Calculated properties

| compound | symmetry | case | expt. | theory | theoretical direct band gap [eV] |
|---|---|---|---|---|---|
| InGa3Al2As6 | Cm | - | - | HSE06@PBE | 1.244 |
| tetragonal PtS | - | shear strain of +3.6% between the [110] and [001] directions | PtS (tetragonal, B17, P42/mmc): band gap 0.64 eV (polycrystal, thermal gap, p-type) | LDA | 0.381 |